Calculated properties

BaBi2O4 [C2/m] / r2SCAN, an upper bound / polar well depth: 0.0 meV atom⁻¹ / polarisation reversal barrier: 0.0 meV atom⁻¹